At the r2SCAN level, interstitial N paired with Si substituting for Ru in hexagonal Ru (space group P63/mmc) (supercell of 96 sites, pair distance 3.39 Å, 3 shared host neighbours, N with 6 neighbouring Ru) (remark: not checked against measurements; the interaction reaches far, so further shells and periodic images may matter) shows an E_bind (> 0 attractive, < 0 repulsive) of 0.145 eV.

According to PBEsol on rescaled r²SCAN geometries, the substitutional Si-Cl pair (both on Mo sites) in cubic Mo (space group Im-3m) (supercell with 108 lattice sites) (remark: the same calculation in r2SCAN missed its lab check on indium's pairs in Cu and Ag; may not be converged with the k-mesh) has a binding energy (most stable structure identified, positive for attraction and negative for repulsion) of 0.046 eV.